Simulation summary

HSE06 predicts that monoclinic La$_{3}$IrPt$_{2}$ (C2/m) has a calculated E$_{gap}$ of 0.00 eV.

HISS predicts that an orthorhombic ZnTiO$_{3}$(010) slab (Cmc2$_{1}$) (d$_{slab}$ = 13.7 Å) has a calculated E$_{gap}$ of 4.76 eV. In the lab, bulk ZnTiO3 (R-3) shows a band gap of 3.1 eV.

HSE06 predicts that a tetragonal Y$_{4}$N$_{3}$(100) slab (I4/mmm) (d$_{slab}$ = 7.3 Å) has a calculated E$_{gap}$ of 0.00 eV.

r²SCANh predicts that cubic CeS$_{2}$ (Fm$\bar{3}$m) has a calculated E$_{gap}$ of 1.58 eV.

PBEsol predicts that monoclinic Ba$_{4}$AlInSn$_{2}$As$_{2}$ (Pm) has a calculated E$_{gap}$ of 0.00 eV.

HSE06 gives monoclinic MoInO$_{4}$ (C2/c) a calculated E$_{gap}$ of 0.00 eV.

r²SCAN gives a slab model of the (100) surface of Mn$_{3}$Ga$_{2}$Al$_{2}$ (~8 Å thick, indexed on the ordered crystal's axes, outermost Al replaced by Sn) a calculated E$_{gap}$ of 0.00 eV.

HSE12 gives a hexagonal Rh$_{3}$Cu(11$\bar{2}$0) slab (P$\bar{6}$m2) (d$_{slab}$ = 4.0 Å) a calculated E$_{gap}$ of 0.00 eV.

PBEsol gives a tetragonal HfCoPt$_{2}$(100) slab (I4/mmm) (d$_{slab}$ = 7.8 Å) a calculated E$_{gap}$ of 0.00 eV.

optB88-vdW predicts that the (10-11) surface of BaCaBiBr (R-3m) (13.5 Å film) has a calculated E$_{gap}$ of 1.52 eV.

HISS predicts that an orthorhombic InGaPAs(100) slab (Pmm2) (d$_{slab}$ = 10.1 Å) has a calculated E$_{gap}$ of 1.60 eV.

HSE06 predicts that an orthorhombic CaPd$_{2}$Sb(001) slab (Pnma) (d$_{slab}$ = 9.1 Å) has a calculated E$_{gap}$ of 0.00 eV.

r²SCAN gives a slab model of the (010) surface of MoRuNi (~8 Å thick, indexed on the ordered crystal's axes, outermost Ni replaced by Ir) a calculated E$_{gap}$ of 0.00 eV.

HSE06 gives triclinic Au$_{5}$Ga$_{2}$Sn$_{2}$ (P$\bar{1}$) a calculated E$_{gap}$ of 0.00 eV.

HSE06 gives a (110) film of HfIrSn (about 9 Å thick, with Ru for the outermost Ir) a calculated E$_{gap}$ of 0.00 eV.

HSE12s gives monoclinic Mg$_{5}$Ag$_{6}$Cd (C2/m) a calculated E$_{gap}$ of 0.00 eV.

PBEsol gives tetragonal Sc$_{5}$As$_{4}$S (I4/m) a calculated E$_{gap}$ of 0.00 eV.

r²SCAN gives orthorhombic AgCrSnSe$_{4}$ (Imma) a calculated E$_{gap}$ of 0.00 eV.

HISS gives the (001) surface of Sr3MgIn (Cmcm) (5.8 Å film) a calculated E$_{gap}$ of 0.00 eV.

MS-PBEl predicts that a tetragonal ThOsSi$_{3}$(100) slab (I4mm) (d$_{slab}$ = 12.6 Å) has a calculated E$_{gap}$ of 0.00 eV.

r²SCAN gives Ra2AuO3 (Immm) a calculated E$_{gap}$ of 0.00 eV.

HISS predicts that a tetragonal Ir$_{5}$CoAl$_{4}$(110) slab (P4/mmm) (d$_{slab}$ = 6.3 Å) has a calculated E$_{gap}$ of 0.00 eV.

TASK predicts that rhombohedral Li$_{12}$TaBi$_{3}$O$_{16}$ (R3m) has a calculated E$_{gap}$ of 2.76 eV.

PBEsol predicts that the (100) surface of HfO2 (Pmn21) (6.8 Å film) (remark: doubtful: two programs disagree under PBEsol) has a calculated E$_{gap}$ of 3.59 eV. Experiment gives bulk HfO2 (phase not stated) a band gap of 5.93 eV.